Calculated properties

According to transition-state theory on r2SCAN+rVV10, a single Co adatom on Ta(110) with Au in a quarter of its top layer (remark: not checked against measurements; the added element's arrangement is assumed) has a jump rate per path along the easiest diffusion direction at 25 °C of 0.020 s⁻¹, a jump rate per path along the easiest diffusion direction at 100 °C of 15 s⁻¹, a jump rate per path along the easiest diffusion direction at 250 °C of 28000 s⁻¹ and a jump rate per path along the easiest diffusion direction at 400 °C of 1.8e+06 s⁻¹.
According to HSE06+D3(BJ)//r2SCAN+rVV10, a 6-atom Au nanocluster on a single-layer 1T-PtSe2 nanosheet (lowest-energy structure found, unreacted with the surface) (remark: the same calculation in r2SCAN+rVV10 missed its lab check; the flat form isn't level) has a −E_form per atom of the adsorbed cluster, relative to isolated adatoms (positive = stable) of 1.06 eV, a binding energy per atom relative to free atoms (positive = bound) of 2.45 eV and an E_4 + E_2 − EN (adsorbed clusters, N the total number of atoms) of 2.03 eV.
According to RPBE//r2SCAN+rVV10, the etch step CF4(g) → CF3 (on 2 Ti) + F (on 1 Ti) (CF4 breaking its C-F bond) on bare (100) facet of TiN (1.16 nm² supercell) (remark: not checked against measurements) has an E_ads before reaction (negative = bound) of 0.22 eV and an energy of reaction, separated reactants to product of -1.62 eV.
At the r²SCAN level, an O atom (bonded to 3 Ga; 3.38 Å from the defect) at interstitial H (charge -1; as a hydroxyl; nearest metals Ga at 2.3 Å, Ga at 2.5 Å, Ga at 2.6 Å, Ga at 2.7 Å and Ga at 2.7 Å) in amorphous In-Ga oxide (In:Ga = 1:5) (remark: such values missed their lab check; a learned potential made the glass; metals trap two of the electrons, and in HSE06 such forms are almost never as stable as charge +1; includes a lasting rearrangement of the glass) shows a ¹⁷O QCC (C_Q) of 5.96 MHz and an EFG tensor asymmetry of 0.09.
At the ωB97X-D3(BJ) level, gaseous Rh(C2H4)2Br shows a dipole moment of 4.95 D.
At the ωB97X-D3(BJ) level, the transition state of the gas-phase oxidative addition Pt(CH3)2(CO) + HBr → PtH(CH3)2Br(CO) (singlet path) shows an imag. freq. (abs. value) of 458 1/cm and a Σq_Hirshfeld (atoms of reactant 1) of 0.14 e.
At the PBE0-D3(BJ)//ωB97X-D3(BJ) level, the gas-phase oxidative addition of CH3CH2I to RhCl3 to form Rh(C2H5)Cl3I (remark: the same calculation in ωB97M-V missed its lab check on transition metals' reaction enthalpies; a ground state's spin is unsure; a species has a lower, rearranged form) shows a reaction enthalpy ΔHr (298 K) of -58.5 kJ mol⁻¹.
According to r2SCAN+rVV10//rev-vdW-DF2, Rh(C2H4)2(acac) adsorbed on Rh(111) precovered with 5.1 C2H5 per nm² (1.57 nm² cell, acac: acetylacetonate) (remark: the same calculation in rev-vdW-DF2 missed its lab check on clean surfaces; the slab's lower magnetic state isn't used) has an adsorption energy, with more negative values meaning stronger binding of -0.79 eV.
At the PBEsol level, the band of the Ru-O stretch of O bonded to Mo and Ru (mixed with the Mo-Cl stretch of Cl bonded to Mo; the higher in wavenumber of 2 such; one mode per cell) at the reacting site after the step MoO2Cl2 → MoO2Cl* + Cl* on bare Ru(0001) (1.0 nm² cell) (remark: such values missed their lab check in r2SCAN+rVV10; the product may have lower forms) shows a ν̃_harm of 439 1/cm.
According to r2SCAN ΔSCF on r2SCAN+rVV10 geometries, an O atom (bonded to C; one of 3 alike) of intact adsorbed tricarbonyl(1,3-cyclohexadiene)ruthenium on clean Cu(111) surface (surface concentration Γ = 1.14 nm⁻²) (remark: its lab check passed, but had no case like this; partly dissociated, with a bond stretched by over 18%; at best metastable, as a reacted form is lower) has an O 1s core-level binding energy relative to EF (calibrated against one experimental peak) of 531.93 eV.
According to HSE06+D3(BJ), an O vacancy near the interface of amorphous SiO2 on single-layer MoS2 (2-coordinated site (all Si) in amorphous SiO2, 5.1 Å away from interface 1) (remark: one site in one model) has a total spin moment in charge state 0 of 0.00 μB and a minimum Si–Si distance across the vacancy (q = 0) of 2.33 angstrom.
According to PBEsol, one adsorbed B atom on an W(100) substrate (remark: the same calculation in r2SCAN+rVV10 missed its lab check on barriers) has an activation energy for adatom hopping along the easiest direction of 2.127 eV and a surface migration energy by the hopping mechanism, second easiest direction of 2.135 eV.
According to r²SCAN, N-substituted CdTe (F-43m, 1.56% N occupancy on the Te site, 2.3×10²⁰ cm⁻³) (without spin-orbit coupling, r2SCAN+rVV10 cell size and shape kept as before doping, periodically spaced neutral dopants) (remark: not checked against measurements) has a shift with doping of the lowest-lying state of the split conduction band minimum (CBM) of -0.123 eV, a spectral weight of the lowest sublevel of the split CBM of 89 %, an E(2nd-lowest split CBM level, doped) − E_CBM(undoped) of 0.700 eV and an unfolded spectral weight of the second-lowest component of the split conduction band minimum of 9 %.
At the rev-vdW-DF2 level, the band of the antisymmetric Mo-O stretch of O bonded to Hf and Mo (the higher in wavenumber of 2 such; 2 modes per cell) at the reacting site after the step O-H* + O-MoO2Cl* → (O)2MoO2* + HCl (earlier: MoO2Cl2 binds at O-H and loses Cl as HCl) on hydroxyl-terminated monoclinic HfO2(-111) with 2.3 terminal and 2.3 bridged OH per nm² (1.3 nm² surface cell) (remark: such values missed their lab check in r2SCAN+rVV10; other bonds also changed, which the equation doesn't show; the product may have lower forms) shows an intensity-weighted mean harmonic frequency of 759 1/cm.
At the r²SCAN level, an In atom (bonded to 6 O; 3.92 Å from the defect) at interstitial H (charge -1; as a hydroxyl; nearest metals Ga at 2.3 Å, Ga at 2.4 Å, In at 2.8 Å, In at 3.0 Å and In at 3.1 Å) in amorphous In-Ga oxide (In:Ga = 3:1) (remark: not checked against measurements; a learned potential made the glass; it may ionize in a larger cell; metals trap two of the electrons, and in HSE06 such forms are almost never as stable as charge +1; without the cell's charged background, about 0.2 eV higher per unit of positive charge; with the core hole its sign may differ) shows a ΔEB(In 1s, initial state) with respect to the pristine-film In average of -0.04 eV and an initial-state In 1s core-level binding energy shift relative to the same atom in the defect-free structure of -0.03 eV.
At the HSE06 ΔSCF on r2SCAN geometries level, a Zn atom (with a share of the trapped electrons; neighbours O at 1.94, 1.95 and 2.01 Å; nearest metal In at 2.56 Å; 3.58 Å from the defect) at interstitial H (charge -1; as a hydroxyl; nearest metals Zn at 2.3 Å, Zn at 2.4 Å, Ga at 2.6 Å, Zn at 2.6 Å and In at 3.0 Å) in amorphous In-Ga-Zn oxide (In:Ga:Zn = 1:3:6) (remark: not checked against measurements; a learned potential made the glass; metals trap two of the electrons, and in HSE06 such forms are almost never as stable as charge +1; includes a lasting rearrangement of the glass; without the cell's charged background, about 0.2 eV higher per unit of positive charge) shows a ΔEB(Zn 2p) with respect to the pristine-film Zn average of -0.37 eV.